Computed values

r²SCAN+rVV10 predicts that a neutral I vacancy defect (Vac<sub>I</sub>) (1-fold site) in MnI<sub>4</sub> (P-1) (supercell of 30 atoms, under manganese-rich conditions) (remark: doubtful: it includes the strain energy of another functional's geometry) has a formation energy of -0.37 eV. SevenNet-l3i5+D3(BJ) (machine-learned potential) predicts that neutral antisite Hf on the Ag sublattice (Hf<sub>Ag</sub>) (site 2 of 2) in CsRbAg<sub>2</sub>HfSe<sub>4</sub> (P2) (vs. pure elements, 36 atoms/cell) has a formation energy of -1.00 eV. r2SCAN meta-GGA predicts that neutral antisite Sb on the Al sublattice (Sb<sub>Al</sub>) in ordered In<sub>0.5</sub>Al<sub>0.5</sub>Sb (P-4m2) (vs. pure elements, 32 atoms/cell) has a formation energy of 1.92 eV. DFT (PBEsol) predicts that neutral antisite Nb on the Cr sublattice (Nb<sub>Cr</sub>) (site 2 of 2) in NbMoCr<sub>2</sub>N<sub>2</sub> (P4mm) (vs. pure elements, 24 atoms/cell) has a formation energy of 0.25 eV. DFT (PBEsol) gives a neutral P vacancy defect (Vac<sub>P</sub>) in CaCo<sub>4</sub>P<sub>2</sub> (P4<sub>2</sub>/mnm) (vs. pure elements, 28 atoms/cell) a formation energy of 4.32 eV. r²SCAN+rVV10 gives a neutral native vanadium interstitial in V<sub>2</sub>NbMoTe<sub>8</sub> (Pmm2) (vs. pure elements, 24 atoms/cell) (remark: doubtful) a formation energy of -0.23 eV. revTPSS gives a neutral native Fe interstitial (Fe<sub>i</sub>) in FeAl<sub>5</sub> (P2<sub>1</sub>/m) (supercell of 36 atoms, under iron-rich conditions) (remark: doubtful: it includes the strain energy of another functional's geometry) a formation energy of 0.79 eV. MACE-MPA-0 (machine-learned potential) predicts that a neutral Si vacancy defect (Vac<sub>Si</sub>) (site 3 of 7) in GeSi<sub>13</sub> (P1) (supercell of 42 atoms, under germanium-rich conditions) has a formation energy of 2.43 eV. HSE06 hybrid DFT gives a neutral Y vacancy in Y2Ir4Ge3Si (P-4m2) (40-atom cell, from the pure elements) (remark: doubtful: it includes the strain energy of another functional's geometry) a formation energy of 4.95 eV. r²SCAN+rVV10 predicts that neutral antisite Se on the Mo sublattice (Se<sub>Mo</sub>) (next to 6 S) in ordered MoVS<sub>2.5</sub>Se<sub>1.5</sub> (Pm) (vs. pure elements, 24 atoms/cell) (remark: doubtful: it includes the strain energy of another functional's geometry) has a formation energy of 5.21 eV. DFT (PBEsol) predicts that a neutral P vacancy defect (Vac<sub>P</sub>) in BaPd<sub>2</sub>PAs (I4/mmm) (vs. pure elements, 30 atoms/cell) has a formation energy of 1.14 eV. r2SCAN meta-GGA gives a neutral Ni vacancy defect (Vac<sub>Ni</sub>) in Ni<sub>2</sub>AuIn (P4/mmm) (vs. pure elements, 32 atoms/cell) a formation energy of 0.30 eV.